Within MS-B86bl, P substituting for C in Cr2C (space group R-3m) (25% P) is found to have a density of states within about 0.4 eV of the Fermi level of 0.787 states/eV per atom.
Within r²SCAN, $\mathrm{Sb_{Se}}$ (next to 1 Cd and 3 Hg) in Cd$_2$HgSSe$_2$ (space group P3m1) (sublattice concentration 1/8) is found to have a lattice constant a of 4.279 Å, a lattice constant c of 10.66 Å, a mean distance from the doped site to its 4 nearest neighbours of 2.725 Å and a change in volume per atom of 1.090 %.
Bi substituting for Sb (site 1 of 2) in Al5As3Sb2 (space group Cm) (1 in 6) was studied in revTPSS (remark: doubtful: it includes the strain energy of another functional's geometry), where its substitution energy equals 0.61 eV.
Within HSE, the (11$\bar{2}$0) surface of UHg$_2$ (space group P6/mmm) (t$_{film}$ = 7.6 Å) is found to have a density of states within about 0.2 eV of the Fermi level of 0.527 states/eV per atom, a spin polarisation near the Fermi level of -17.54 % and a largest spin moment on one atom of 2.749 μB.
Within GW (G0W0@r2SCAN), $\mathrm{Cs_{K}}$ in potassium perrhenate (KReO$_4$) (space group C2/c) (sublattice concentration 1/4) is found to have a theoretical widest gap near the Fermi level of 7.175 eV and a theoretical gap between filled and empty levels of 7.175 eV.
Within HISS+SOC, the (110) surface of CaYAuSn (space group F$\bar{4}$3m) (t$_{film}$ = 5.2 Å) is found to have a theoretical smallest direct gap of 0.551 eV.
Within GGA-PBEsol, the (101) surface of CrPt$_5$ (space group P4/mmm) (t$_{film}$ = 10.6 Å) (remark: doubtful: the cells may be in different spin or electronic states, so their differences needn't come from the stated change) is found to have a spin polarisation near the Fermi level of 4.66 % and a largest spin moment on one atom of 1.478 μB.
V substituting for Nb in Ti4Nb4Rh (space group I4/mmm) (1 in 12) was studied in r2SCAN+SOC (remark: doubtful: it includes the strain energy of another functional's geometry), where its substitution energy equals 0.11 eV.
Within r²SCAN, the (11$\bar{2}$0) surface of Au$_2$Sb (space group P6$_3$/mmc) (t$_{film}$ = 6.2 Å) is found to have a mean distance to the nearest neighbour of 2.711 Å, a distance between the film's outermost nuclei of 4.399 Å and a shortest distance between two atoms of 2.606 Å.
A neutral P vacancy (site 1 of 2) in K2P3 (space group Fddd) (40-atom cell) was studied in r²SCAN, where its mean outward shift of the defect site's first shell of neighbours equals -0.787 Å and its largest shift of a host atom equals 0.860 Å.
Sc$_2$Zr$_2$Ti$_3$MnP$_4$ (space group Cmm2) was studied in r²SCAN, where its volume equals 16.3 Å³ per atom.
Within MS0, the (010) surface of NbCoAl (space group Pnma) (t$_{film}$ = 3.9 Å) is found to have a density of states within about 0.2 eV of the Fermi level of 0.714 states/eV per atom.
Within HSE, neutral $\mathrm{H_{i}}$ in PbAl$_2$TiO$_6$ (space group C2/c) (relative to the pure elements, supercell of 40 atoms) is found to have a formation energy of 1.35 eV.
Within r2SCAN+D3(BJ)-ATM, a two-dimensional structure of AlPSiS (space group P3m1) (3-layer slab) (remark: doubtful: the gap is so narrow that the bands may be inverted) is found to have a hole mass (harmonic mean over directions) of 3.801 m_e.
WMoSTe3 (space group Pm) was studied in DSH, where its theoretical band gap equals 1.20 eV.
Within r2SCAN+D3(BJ)-ATM+SOC, BiAsSe (space group Pnma) (remark: doubtful: so small a gap may close between the k-points) is found to have a theoretical band gap of 0.08 eV.
Within PET-OMat-S (machine-learned potential), a neutral N interstitial in Fe2CoGa (space group P4/mmm) (32-atom cell, from the pure elements) is found to have a formation energy of -0.32 eV.
Within r²SCAN, the (10$\bar{1}$0) surface of Y$_2$ZrRh$_3$ (space group P$\bar{3}$m1) (t$_{film}$ = 8.2 Å) is found to have a density of states within about 0.2 eV of the Fermi level of 0.498 states/eV per atom.
Within r2SCAN+rVV10, a two-dimensional structure of Pt$_2$SSe$_2$Te (space group P2$_1$) (1 monolayer) (remark: doubtful) is found to have an electron affinity of 4.02 eV.
The (110) surface of Rh4CuAl5 (space group P4/mmm) (8.4 Å film) was studied in r²SCAN, where its surface energy equals 1.89 J/m².
Zr$_2$MoGe$_6$ (space group C222) was studied in GGA-PBEsol, where its bulk modulus equals 140 GPa.
A sheet of CaFAt was studied in HISS, where its ionization energy equals 6.62 eV.
The (010) surface of Sc$_3$NiZn$_2$ (space group Cmmm) (t$_{film}$ = 20.6 Å) was studied in GGA-PBEsol, where its density of states within about 0.2 eV of the Fermi level equals 0.814 states/eV per atom.
Ni$_8$Si$_7$Ge (space group R3) was studied in PET-OMat-S (machine-learned potential), where its shear modulus (Hill average) equals 38.36 GPa, its Young's modulus (Hill average) equals 107.1 GPa, its highest zone-centre vibration of the computed cell equals 369.2 cm⁻¹, its energy of mixing from NiSi and NiGe in the P213 structure equals 8.847 meV/atom, its Poisson's ratio (Hill average) equals 0.396 and its longitudinal speed of sound in a polycrystal equals 5.818 km/s.